First-principles data

* beta-silicon nitride, Mg on the Si site complexed with Hf on the Si site, charge -2, C1 but nearly Cs symmetry, local vibrational mode: the 3rd highest of 4, mostly of atoms other than the defect's Mg: RPBE at r2SCAN's lattice (remark: may lie within the host's longitudinal optical band) harmonic wavenumber ν̃ 1174 cm⁻¹
* α-cristobalite SiO2(101) with 4.9 NH2 per nm², band of the rock of NH2 bonded to Si (4 modes per cell) at the reacting site after the step N-H* + HfCl4 → N-HfCl3* + HCl, 1.6 nm² cell: rev-vdW-DF2 (remark: such values missed their lab check in r2SCAN+rVV10; one of several forms of this termination; the product may have lower forms; less sure, as it couples to atoms that were held) intensity-weighted band centre (harmonic) 854 cm⁻¹
* clean Si(111)-2×2 with adatoms, gain peak (mostly the symmetric C-H stretch of CH3 bonded to Si) in the infrared difference spectrum (after less before, reacting groups only, field normal to the surface, 20 cm-1 line width) of the step SiH3CH3(g) → SiH2CH3* + H* (at an adatom and the nearest rest atom (bare Si and bare Si)), slab model with a cell area of 1.5 nm²: r2SCAN+rVV10 (remark: the product may have lower forms) band position (harmonic approximation) 3018 cm⁻¹
* monoclinic hafnia, native O interstitial complexed with a native O interstitial, charge +2, C1 symmetry, local vibrational mode: the only one, mainly a stretch of O-O: r²SCAN (remark: its lab check passed, but had no case like this) harmonic wavenumber ν̃ 890 cm⁻¹, harmonic vibrational frequency (96-site supercell, single k-point) 893 cm⁻¹, ω_harm (¹⁸O substituted for ¹⁶O at both defect O atoms) 865 cm⁻¹, harmonic wavenumber after ¹⁶O → ¹⁸O isotope substitution at an O site 1.49 Å from the defect O atom 866 cm⁻¹